| compound | case | theory | highest local vibrational mode (LVM) frequency with only this atom allowed to move [1/cm] |
|---|---|---|---|
| 4H-silicon carbide | arsenic on the silicon site paired with fluorine on the carbon site (AsSi–FC), 4H polytype, charge 0, C1 symmetry, atom: the defect's F, with 2 Si as neighbours | HSE06 at r²SCAN's lattice | 649 |